rhombohedral Cl3 I3 Te1 Tl8 (space group #166) was studied in r²SCAN+rVV10, where its field gradient Vzz (Cl) equals -0.67 ×10²¹ V/m², its field gradient's asymmetry (Cl) equals 0.43, its quadrupole coupling size (Cl) equals 1.33 MHz and its highest NQR line (Cl) equals 0.685 MHz.